[DFT-r2SCAN] cesium thallium telluride (CsTlTe) (P21/m, No. 11): bulk modulus B0 = 14 GPa
[DFT-r2SCAN] Nb2ReRuAu2 intermetallic (Pmma, No. 51): bulk modulus B0 = 212 GPa
[r²SCAN+U] potassium nickel vanadium oxide (KNiVO4) (R-3, No. 148): bulk modulus B0 = 66 GPa
[DFT-r2SCAN] Sr4Zn3Si3O13 (P-43n, No. 218): bulk modulus B0 = 87 GPa
[r²SCAN+rVV10] Sc2TeI4 (Im-3m, No. 229): bulk modulus B0 = 20 GPa
[DFT-r2SCAN] Ta3Zn intermetallic (P4/nmm, No. 129): bulk modulus B0 = 169 GPa
[DFT-r2SCAN] Ru2AlGeSi (P4/mmm, No. 123): bulk modulus B0 = 188 GPa
[DFT-r2SCAN] Cd2SnGeN4 (I-4, No. 82): bulk modulus B0 = 146 GPa
[r²SCAN+U] calcium nickel iron oxide (Ca4Ni11FeO16) (P1, No. 1): bulk modulus B0 = 172 GPa
[DFT-r2SCAN] Hf3ZrO8 (C2/c): bulk modulus B0 = 193 GPa
[DFT-r2SCAN] platinum tin phosphide (Pt5SnP) (P4/mmm, No. 123): bulk modulus B0 = 220 GPa
[r²SCAN+D4] BiCu2SbSe2S2 (Pmn21, No. 31): bulk modulus B0 = 51 GPa